First-principles data

When a Ga atom (bonded to 5 O; 3.95 Å from the defect) at an O vacancy holding one H (charge +1; as H on metal; the missing O was bonded to 4 In; nearest metals In at 2.2 Å, In at 2.2 Å, In at 2.4 Å, In at 2.6 Å and In at 3.6 Å) in In-Ga-O in the amorphous phase (In:Ga at. ratio 2:1) is calculated with LAK on r²SCAN geometries (remark: such values missed their lab check; a learned potential made the glass), the ⁷¹Ga quadrupole coupling C_Q (eQV_zz/h) is -28.2 MHz. We ran r²SCAN on an O atom (bonded to 2 In and 2 Ga; 3.29 Å from the defect) at an O vacancy holding one H (charge -1; as H on metal; the missing O was bonded to 1 In, 1 Ga and 2 Zn; nearest metals Ga at 1.7 Å, Zn at 1.9 Å, In at 2.1 Å, Zn at 2.2 Å and Zn at 3.4 Å) in a-InGaZnO4 (cooling rate 270 K/ps) (remark: not checked against measurements; a learned potential made the glass; metals trap two of the electrons, and in HSE06 such forms are almost never as stable as charge +1; without the cell's charged background, about 0.2 eV higher per unit of positive charge; with the core hole its sign may differ) and found that its initial-state ΔBE(O 1s) vs. the O mean in the defect-free film is 0.28 eV and its initial-state contribution to the O 1s binding energy shift, referenced to the same atom with no defect present is -0.27 eV. We ran LC-ωPBE-D3(BJ)/SMD//B3LYP-D4 on the aqueous-phase reaction of OH⁻ with Si(SiH3)2(OH)-SiH3 (Si cluster model) that breaks the Si-Si bond (no further explicit waters, etchant at 1 mol/L, associative path) (remark: this method missed its lab check; with so few waters the barrier may be far off) and found that its ΔG‡ at 25 °C (maximum rise in G from the reactants or any prior minimum) is 62.3 kJ/mol and its log10 of the per-bond transition state theory rate in s⁻¹ at 25 °C in 1 M etchant is 1.9. We ran r²SCAN on interstitial Rh in Mo2C (Pbcn) (remark: not checked against measurements) and found that its solution energy of Rh relative to bulk Rh is 4.85 eV. We ran PBEsol ΔSCF on r²SCAN geometries on a Mo atom (bonded to 1 H at 1.84 Å and 10 Mo at 2.63 to 3.17 Å; bonded to the added H; 2.0 Å into the electrode from the electrode's outer plane) at interstitial H (3.3 Å into the electrode from the electrode's outer plane) in a stack of sandwich of m-phase HfO2(010) between molybdenum (110) slabs (oxygen content raised by 5.6 atoms per nm²) (remark: atoms' shifts narrowly missed their lab check; one small model of the interface) and found that its Mo 3d binding energy shift with respect to the same atom without the defect is -0.01 eV, its initial-state part of the defect-induced Mo 3d BE shift (same atom, with vs. without the defect) is 0.02 eV and its contribution of final-state screening to the molybdenum 3d XPS shift compared with the same atom without the defect is -0.03 eV. We ran r²SCAN on an O atom (bonded to 3 In and 1 Zn; to 1 In and 2 Zn without the defect; 2.65 Å from the defect) at interstitial H (charge -1; as H on metal; nearest metals Zn at 1.7 Å, In at 1.9 Å, Zn at 2.8 Å, Zn at 3.0 Å and Zn at 3.4 Å) in In-Zn-O in the amorphous phase (In:Zn at. ratio 2:1) (remark: not checked against measurements; a learned potential made the glass; usually not the lowest form at this charge; includes a lasting rearrangement of the glass; without the cell's charged background, about 0.2 eV higher per unit of positive charge; with the core hole its sign may differ) and found that its initial-state ΔBE(O 1s) vs. the O mean in the defect-free film is -0.46 eV and its initial-state contribution to the O 1s binding energy shift, referenced to the same atom with no defect present is -0.18 eV. We ran rev-vdW-DF2 on the dissociation of adsorbed HfH(NH) into adsorbed Hf(NH) and H on the Hf/N-terminated HfN(100) surface (remark: this method missed its lab check) and found that its forward activation barrier from the adsorbed reactant is 1.02 eV. We ran HSE06 on the Zn–Mg complex (Zn_Al–Mg_Al) in sapphire (alumina) (charge 0, spin 1, about C1 symmetry, nucleus: O with 2 Al at 1.84 to 1.94 Å, 1 Zn at 1.93 Å and 1 Mg at 2.06 Å, 2.92 Å from the atom with the most spin) and found that its principal component of A(¹⁷O) with the smallest absolute value is 14.3 MHz, its intermediate-magnitude principal value of the ¹⁷O hyperfine tensor is 15.1 MHz, its oxygen-17 hyperfine interaction tensor eigenvalue farthest from zero is -70.9 MHz and its core contribution to the ¹⁷O Fermi contact term is 24.2 MHz. When inward diffusion of N at the Si-terminated C49-TiSi2(021) surface (axes a < c < b, 1.2 N atoms/nm², from its most stable site up to 2.37 Å deep to that 2.37 to 4.73 Å deep) is calculated with RPBE + harmonic transition-state theory on rescaled rev-vdW-DF2 geometries and vibrations (remark: not checked against measurements; the real surface would probably be partly covered by its own adatoms), the log₁₀ rate constant (s⁻¹) at 200 °C is -3.1, the log₁₀ rate constant (s⁻¹) at 300 °C is -0.3 and the log₁₀ rate constant (s⁻¹) at 400 °C is 1.7. When a freestanding ZrO2 membrane with (011) faces and 8 cation layers, derived from the polar oIII polymorph (Pca2_1) (polar axis along c, 1 O replaced by NH on each surface per 38 Å² cell) is calculated with LDA on r²SCAN+rVV10 geometries (remark: not checked against measurements), the energy of the uncleaved crystal above the bulk monoclinic phase (space group P21/c) is 40.1 meV per cation. We ran r²SCAN on a Ga vacancy near the interface of Si3N4 on the polar faces of Al0.25Ga0.75N (0.7 Å into the Al0.25Ga0.75N from interface 1, the metal face, (0001), of Al0.25Ga0.75N against Si3N4, at a site bonded to 4 N, Fermi level at the VBM of Al0.25Ga0.75N, against α-Ga) (remark: one site in one model; includes a wider rearrangement of the stack; not checked against measurements) and found that its E_f (q = +2) is 5.70 eV and its E_f (q = +1) is 5.68 eV. When a surface Cu atom (bonded to 9 Cu, and to Ga of the adsorbate; level with the adsorbate-free surface's top heavy atom; one of 3 alike) beside reacted GaBr3 (split into BrGa (on Cu) and 2 × Br (on Cu)) on clean Cu(111) surface (adsorbed at an areal density of 1.14/nm²) is calculated with PBEsol ΔSCF on r²SCAN+rVV10 geometries (remark: its lab check passed, but had no case like this; other products may be lower), the Cu 2p3/2 binding energy (referenced to the Fermi level, calibrated to one measured line) is 932.94 eV and the XPS chemical shift of Cu 2p3/2 from the substrate component is 0.13 eV. When the reaction Al(acac)* → Al* + acac* on Al/Cu-terminated η2-CuAl(001) (axes b < c < a) (acac: acetylacetonate) is calculated with rev-vdW-DF2 (remark: this method puts whole depositions too far uphill), the surface reaction energy ΔE, each adsorbate in its own cell is 0.51 eV. When ferroelectric Pca21 HfO2 with the Al_Hf–V_O pair at a head-to-tail 90° (011) domain wall (a twin that exchanges b and c, by the operation (a,c,b), charge +1, defect at (0.5, 0, 0.5) and (0.25, -0.25, 0.75) of the non-polar parent's cell, 3-fold O site, one defect per 74 Å² of wall) is calculated with r²SCAN+rVV10 (remark: not checked against measurements; the periodic cell distorts the wall's potential step; the wall slides freely from some places; uncorrected for its images' field, which can attract the wall), the defect–domain-wall binding energy (positive = attractive) is 0.487 eV. We ran RPBE//rev-vdW-DF2 on the reaction MoO2(acac)2* → MoO(acac)2* + O* on Mo(110) precovered with 9.1 O per nm² (1.75 nm² cell, acac: acetylacetonate) (remark: the saddle is mainly another motion than the bond's breaking; it binds differently on the clean surface) and found that its transition-state destabilisation relative to the clean surface, both energies referenced to the gas (positive = less stable) is 1.59 eV. We ran HSE06 on Co on Mg's site in Mg3CdTe4 (P-43m) (an ordered alloy) (remark: this method missed its lab check on levels) and found that its PL band width W(300 K) for hole capture by the -1 state is 0.25 eV.